DFT results

ordered Mo1.5W0.5IrCu [C222, No. 21] by r²SCAN → average distance from Mo to its 12 nearest neighbors 2.725 Å